Calculated properties

## an isolated pair of neutral Tc and Ba atoms, lowest electronic state found, classical scattering by the repulsive part of the potential, by centre-of-mass energy
scalar-relativistic LDA results
remark: not checked against measurements
momentum-transfer cross section (at 100 eV): 5.23 Å²
momentum-transfer cross section (at 300 eV): 3.47 Å²
momentum-transfer cross section (at 1000 eV): 1.96 Å²
momentum-transfer cross section (at 3000 eV): 1.06 Å²

## quartz (silica) (space group P3_221, No. 154), N-Li pair (N_O–Li_i), net charge 0 e
DFT (r2SCAN) results
Bader charge of Si (one atom 1.9 Å from the defect's centre): 3.18 e
Bader charge of Si (one atom 2.1 Å from the defect's centre): 3.19 e
Bader charge of O (one atom 2.1 Å from the defect's centre): -1.64 e
Bader charge of O (mean over 3 atoms 2.7 Å from the defect's centre): -1.63 e
Bader charge of O (one atom 2.9 Å from the defect's centre): -1.63 e
Bader charge of O (one atom 3.1 Å from the defect's centre): -1.62 e

## β-Ga2O3 (C2/m) with substitutional Ta_Ga at a concentration of 1.6×10²¹ cm⁻³ (4.17% of Ga sites), r2SCAN cell dimensions of the dopant-free crystal, periodic neutral dopants on 6-coordinate sites with O ligands, spin-orbit effects excluded
HSE06 on r2SCAN geometries results
remark: not checked against measurements; one dopant per cell can't show mixed charge states
number of free electrons per dopant: 1

## clean TiN(100), reaction [C6H6N]* + Mo(PhEt)2 → [C6H6N]Mo(PhEt)* + PhEt (Mo(PhEt)2 = bis(ethylbenzene)molybdenum) at a full inhibitor layer of aniline (bound by aniline → C6H6N* + ½ H2; 4.5 per nm²), less one molecule per cell,, slab cell with a surface area of 1.78 nm²
r2SCAN+rVV10 results
remark: not checked against measurements; a structure isn't fully relaxed
reaction energy (from the separated reactants to the adsorbed products): 0.58 eV
reaction energy (from the separated reactants to the separated products): 1.21 eV

## gas-phase dissociative ionization e⁻ + Ru(PhEt)(chd) → Ru(PhEt) + chd⁺ + 2 e⁻, PhEt: ethylbenzene, chd: 1,3-cyclohexadiene
r2SCAN-D4//ωB97X-D3(BJ) results
remark: not checked against measurements; the double hybrid and the other functionals disagree
thermochemical threshold energy at 0 K: 11.47 eV

## polar Pca2₁ HfO2 containing Be on 6.25% of cation sites together with compensating O-site vacancies on 3.12% of O sites, fully relaxed at zero stress, one Hf30Be2O62 special quasirandom structure, uniform switching path that exchanges the polar and spacer layers
DFT (LDA) results
remark: not checked against measurements
energy of the reversed state relative to the start, with the dopants left in place: 7.6 meV per formula unit
spontaneous polarization (half the charge switched along c): 44.1 μC/cm²

## baddeleyite (zirconia), Pd_i migration, path: the lowest for long-range travel within one plane, charge 0
hybrid DFT (HSE06) results
remark: not checked against measurements
migration barrier: 2.36 eV
migration volume (positive if pressure raises the barrier): 10.8 Å³
slope of the migration barrier with tensile biaxial strain in the (001) plane: -124 meV/%
slope of the migration barrier with tensile strain under uniaxial stress along [100]: -35 meV/%

## cubic Mo (molybdenum) (space group Im-3m, No. 229), substitutional Y dopant (Y_Mo)
PBEsol + defect scattering theory results
residual resistivity in the dilute limit: 2.78 μΩ cm per at.%

## N-for-O substitution in amorphous In-Ga oxide with 1 In to every 2 Ga, O site originally coordinated by Ga (1.84 Å) and two In (2.11 and 2.19 Å)
HSE06 (relaxed in HSE06) results
remark: a learned potential made the glass; not checked against measurements, and a related check on crystals missed; one site in one model
reaction energy of filling the O vacancy (negative if favourable) (from ½N2, charge 0 when empty and -1 when filled, Fermi level at the conduction band minimum): -0.01 eV
reaction energy of filling the O vacancy (negative if favourable) (from ½N2, charge +2 when empty and -1 when filled, Fermi level at the conduction band minimum): -1.53 eV

## gas-phase ion-pair formation e⁻ + PMe2Ph → PMe2⁺ + Ph⁻ + e⁻
PBE0-D3(BJ)//ωB97X-D3(BJ) results
remark: not checked against measurements
thermochemical threshold energy at 0 K: 10.52 eV

## Si–O bond-breaking reaction of the OH⁻ anion with the silylated oxide or low-κ film model cluster SiF3-OSi(CH3)3 in water, associative pathway, 3 additional explicit waters, etchant concentration 1 mol/L
ωB97M-V/SMD//B3LYP-D4 results
remark: this method missed its lab check
gas-phase electronic part of the Gibbs energy barrier at 25 °C: 85.6 kJ/mol
continuum solvation part of the Gibbs energy barrier at 25 °C: -15.7 kJ/mol
zero-point part of the Gibbs energy barrier at 25 °C: -5.5 kJ/mol
thermal enthalpy part of the Gibbs energy barrier at 25 °C: -7.9 kJ/mol
entropic (-TΔS) part of the Gibbs energy barrier at 25 °C: 18.1 kJ/mol

## polar dissociation of an isolated Cr(PF3)3 molecule to Cr(PF3)2⁺ and PF3⁻ by electron impact
PBE0-D3(BJ)//ωB97X-D3(BJ) results
remark: not checked against measurements; a ground state's spin is unsure
thermochemical threshold energy at 0 K: 6.89 eV

## hexagonal AlN (aluminum nitride) (space group P6_3mc, No. 186), Be substituting for Al at the I1 intrinsic stacking fault on (0001), net charge -1 e
DFT (r2SCAN) results
remark: not checked against measurements
segregation energy (on the site nearest the fault plane, negative if bound, from the side of the polar fault on which the guest's energy is lower): 0.271 eV
segregation energy (on the lowest site near the fault, negative if bound, from the side of the polar fault on which the guest's energy is lower): 0.005 eV

## clean C54-TiSi2(001) surface, bis(cyclopentadienyl)dimethylhafnium adsorbed, slab cell with a surface area of 1.57 nm²
r2SCAN+rVV10 results
remark: a lower, reacted state exists; the slab has a lower form
shortest distance from the molecule's C to the surface's Ti: 2.62 Å
net Bader charge of the adsorbed molecule: -0.06 e

## slab model of the orthorhombic Pca21 Hf0.5Zr0.5O2 (011) surface (free-standing, 8 cation layers), [001] polar axis, alternating Hf/Zr cation planes, F⁻ adsorption on the positive face and F-for-O substitution on the negative face, 1 of each per 75 Å² (1×2) cell
r2SCAN+rVV10 results
remark: not checked against measurements
spacing between cation layers 1 and 2 (counted from the polarization's positive face): 1.300 Å
spacing between cation layers 2 and 3 (counted from the polarization's positive face): 2.129 Å
spacing between cation layers 3 and 4 (counted from the polarization's positive face): 1.628 Å
spacing between cation layers 4 and 5 (counted from the polarization's positive face): 1.905 Å
spacing between cation layers 5 and 6 (counted from the polarization's positive face): 1.734 Å
spacing between cation layers 6 and 7 (counted from the polarization's positive face): 1.951 Å

## the reaction SiBr2N(CH3)2* → N(CH3)2* + SiBr2* on Si-terminated tetragonal WSi2(112)
rev-vdW-DF2 results
remark: this method missed its lab check
activation barrier from the adsorbed reactant: 0.22 eV

## melt-quenched amorphous InGaZnO4 (quench rate 270 K/ps), O atom (bonded to 2 In and 1 Zn at 1.86 to 2.08 Å), defect-free, melt-quenched sample 2
HSE06 on r2SCAN geometries results
remark: such values missed their lab check; a learned potential made the glass
quadrupole coupling C_Q of ¹⁷O: 4.88 MHz

## gas-phase dissociative ionization e⁻ + BMe(NH2) → BMe + NH2⁺ + 2 e⁻
CCSD(T)//ωB97X-D3(BJ) results
remark: not checked against measurements
thermochemical threshold energy at 0 K: 15.56 eV

## adsorbate-free CoSi2(111) cut to expose an intact Si-Co-Si sandwich layer, Al atom (bonded to O and 2 C, and to Co of the surface) of intact adsorbed AlMe2(OiPr), adsorbed at a surface density of 0.91 × 10¹⁴ per cm²
r2SCAN ΔSCF on r2SCAN+rVV10 geometries results
remark: not checked against measurements; at best metastable, as a reacted form is lower
core-level Al 2p3/2 binding-energy shift (relative to Al bonded to O and 2 C in gaseous AlMe2(OiPr), after adding the adsorbate-free surface's work function): -1.68 eV
initial-state part of the Al 2p3/2 shift (relative to Al bonded to O and 2 C in gaseous AlMe2(OiPr), after adding the adsorbate-free surface's work function): 0.95 eV
final-state (screening) part of the Al 2p3/2 shift (relative to Al bonded to O and 2 C in gaseous AlMe2(OiPr), after adding the adsorbate-free surface's work function): -2.63 eV

## (001) facet of monoclinic-phase HfO2, fluorinated to 7.6 bridging F per nm², surface O atom (bonded to 2 Hf, and to Mo of the adsorbate; 0.3 Å below the adsorbate-free surface's top heavy atom) beside intact adsorbed MoO2Cl2, adsorbed at a surface density of 0.95 × 10¹⁴ per cm²
r2SCAN+rVV10 results
remark: one of several forms of this termination; the surface is metastable, as it has a lower form; partly dissociated, with a bond stretched by over 18%
shortest bond length O-Hf: 2.06 Å
longest bond length O-Hf: 2.08 Å
bond length O-Mo (to the adsorbate): 1.94 Å

## bare Cu(111), MoCl5 adsorbed on a full inhibitor layer of pyridine (bound by pyridine → C5H4N* + ½ H2; 4.7 per nm²), less one molecule per cell,, 1.48 nm² cell
r2SCAN+rVV10 results
remark: not checked against measurements
molecular adsorption energy (negative if bound): -3.61 eV

## monoclinic arsenic triselenide, N interstitial (N_i), under the most favourable growth conditions for the dopant, Δμ_N = -1.03 eV relative to the elemental phase
r2SCAN+rVV10 with HSE06 band edges results
remark: a lower state may be missing; not checked against measurements
formation energy with Fermi level at valence band top (charge -1): 3.87 eV
formation energy with Fermi level at valence band top (charge -2): 6.55 eV
formation energy with Fermi level at valence band top (charge -3): 8.02 eV
formation energy with Fermi level in mid gap: 2.87 eV

## anatase titanium dioxide (space group I4_1/amd, No. 141), substitutional Cu impurity at the Ti site (Cu_Ti), charge 0, spin 3/2, about C2v symmetry, nucleus: O with 2 Ti at 1.92 Å and 1 Cu at 1.97 Å, 1.97 Å from the atom with the most spin
hybrid DFT (HSE06) results
remark: a lower, rearranged state exists
isotropic ¹⁷O hyperfine coupling a: -18.6 MHz
axial ¹⁷O hyperfine coupling b (A∥ = a + 2b): -12.0 MHz
net spin on the atom (in its Voronoi cell): 0.213 electrons
net s spin on the atom (in its PAW sphere): 0.008 electrons
net p spin on the atom (in its PAW sphere): 0.181 electrons

## reaction [Sc(H2O)7]³⁺ + H2PO4⁻ ⇌ [Sc(H2PO4)(H2O)5]²⁺ + 2 H2O in aqueous solution, ligand, in any protonation state: phosphate
LC-ωPBE-D3(BJ)/SMD//B3LYP-D4 with no outer waters results
remark: the same calculation in ωB97M-V/SMD missed its lab check; the method's mean absolute error on like measurements is 8.8 log units
log10 of the binding constant at 25 °C: 12.9